Formula & Symmetry & Case & Functional & Ionization energy [eV] \\
\hline
hexagonal Ba$_{3}$SrNb$_{2}$O$_{9}$ & P6$_{3}$/m, No. 176 & (10$\bar{1}$4) surface, terminated by 2 O, with O beneath, from the bulk band edges & HSE06 & 6.34 \\
4H-BaSrMn$_{2}$O$_{6}$ & - & (10$\bar{1}$0) surface, terminated by half a layer of Ba$_{2}$O$_{2}$, with 2 O beneath, from the bulk band edges & HSE06 & 5.27 \\